Calculated properties

GdOs2Si2 (space group I4/mmm), (100) face, 4.1 Å film
functional: PET-OMat-S (machine-learned potential)
surface energy: 2.9 J/m²

MgScAu2 (space group P63/mmc), (10-10) face, 11.8 Å film
functional: HSEsol
calculated band gap: 0.0 eV